Simulation summary

Crystal & System & Theory & Remark & Average angle between the molecular tails and the surface normal [deg] \\
\hline
pristine (110) face of RuAl & ordered monolayer of the carboxylic acid C13H26O2 (R-COOH → RCOO* + ½ H2, R = dodecyl), 5.32 molecules/nm², 2 per cell & rev-vdW-DF2 & this kind of calculation missed its lab check; r2SCAN+rVV10's magnetism here may be an artefact; such tilts were far too large & 30.5 \\
pristine (10$\bar{1}$0) face of AlN & ordered monolayer of the carboxylic acid C19H38O2 (R-COOH → RCOO* + H*, R = octadecyl, H* on a surface anion), 2.59 molecules/nm², 2 per cell & rev-vdW-DF2 & this kind of calculation missed its lab check; such tilts were far too large & 62 \\
pristine (100) face of MgO & ordered monolayer of C6H6O (R-OH → RO* + H*, R = phenyl, H* on a surface anion), 3.79 molecules/nm², 2 per cell & rev-vdW-DF2 & this kind of calculation missed its lab check; such tilts were far too large; protons moved, so the layer isn't quite the equation's product & 47.5 \\
pristine (0001) surface of hexagonal La$_{2}$O$_{3}$ & ordered monolayer of the carboxylic acid C13H26O2 (R-COOH → RCOO* + H*, R = dodecyl, H* on a surface anion), 3.74 molecules/nm², 2 per cell & rev-vdW-DF2 & this kind of calculation missed its lab check; such tilts were far too large; includes a rearrangement of the surface & 52 \\